- (110) YScAgCu surface (F-43m), d_slab = 4.8 Å: HSE (remark: doubtful: it includes the strain energy of another functional's geometry) E_surf 1.1 J/m²
- (10-10) Sc3Ru3BP2 surface (P-62m), d_slab = 22.6 Å: SevenNet-0 (machine-learned potential) E_surf 1.6 J/m²
- (11-20) Ca2NiCu surface (R3m), d_slab = 6.1 Å: mBEEF (remark: doubtful: it includes the strain energy of another functional's geometry) E_surf 0.8 J/m²
- (100) KTlCu2Cl4 surface (I222), d_slab = 11.0 Å: MACE-MPA-0 (machine-learned potential) E_surf 0.1 J/m²
- (100) CaMg2Cu4 surface (I4/mmm), d_slab = 13.1 Å: HSE (remark: doubtful: it includes the strain energy of another functional's geometry) E_surf 1.1 J/m²
- MgPb2SSe2 (P3m1), (11-20) surface, 6.1 Å film: r²SCAN E_surf 0.5 J/m²
- (11-20) Be2Zn3Se5 surface (R3m), d_slab = 7.7 Å: HSE E_surf 0.3 J/m²
- (110) Ba2IrO6 surface (Fm-3m), d_slab = 5.7 Å: r²SCAN E_surf 0.4 J/m²